Calculated properties

r2SCAN gives the (100) MgCd$_2$Hg$_2$S$_5$ surface (space group No. 44) (8.2 Å slab) an IP of 6.04 eV.

GAM predicts that a bromine-for-sulfur substitution (Br$_{S}$) (site 2 of 2) in Zn$_3$S$_2$Se (space group No. 115) (on 1 of 16 sublattice sites) (remark: doubtful: it includes the strain energy of another functional's geometry) has a substitution energy of 1.60 eV.